r2SCAN+D3(BJ)-ATM gives Hf<sub>2</sub>TiSSe<sub>5</sub> (Cm, no. 8) a calculated max. energy gap near E<sub>F</sub> of 0.280 eV and a calculated HOMO-LUMO energy gap ΔE<sub>HL</sub> of 0.280 eV.
DFT-r2SCAN predicts that Hf<sub>4</sub>Ta<sub>3</sub>MoNb<sub>4</sub> (I4mm, no. 107) has an electronic density of states near the Fermi level (within about 0.4 eV) of 1.303 states/eV per atom and an enthalpy of mixing ΔH<sub>mix</sub> from the P4/nmm end members HfTaNb and HfMoNb of 10.26 meV per atom.
vdW-DF2 predicts that the (10-11) hexagonal close-packed nickel surface (3.7 Å film) has an E<sub>surf</sub> of 1.90 J/m^2. When Ni (Fm-3m) is measured, the mean surface energy is 2.28 J/m² (solid-vapor surface).
DFT-HSE06 gives S-site Cl (ClS) (site 1 of 3) in wurtzite-stannite CZGS (1 in 16) a calculated HOMO-LUMO energy gap ΔE<sub>HL</sub> of 0.936 eV, a M<sub>tot</sub> per cell of 1 μB and a largest on-site spin moment of 0.218 μB.